Simulation summary

Calculations on the gas-phase reaction RuO4 → RuO3 + O with PBE0-D3(BJ) yield an initial-state Ru-O bond length for the ligand that is lost of 1.666 Å, a Σ(Wiberg-Mayer bond orders) to the leaving ligand of 1.36, a relaxed force constant of the breaking bond of 832 N/m, a q$_{Bader}$(LG), reactant (LG = leaving group) of -0.62 e and an electronic bond dissociation energy without fragment relaxation of 433 kJ/mol.